Simulation summary

- Pd(111) with 1.0 Cl per nm² on its terrace, etch step *Pd + *Cl → PdCl(g) (the Pd is an adatom, and takes Cl from the terrace), 1.05 nm² cell: r²SCAN+rVV10 (remark: r2SCAN+rVV10's magnetism here may be an artefact; the saddle may be that of another motion) Pd-Cl separation at the saddle point (bond formed in the reaction) 3.34 Å, Pd-Cl interatomic distance at the saddle point, shorter of two bonds the reaction breaks 2.47 Å, Pd-Cl interatomic distance at the saddle point, longer of two bonds the reaction breaks 2.47 Å, lower bound on the magnitude of the transition-state imaginary frequency 37 cm⁻¹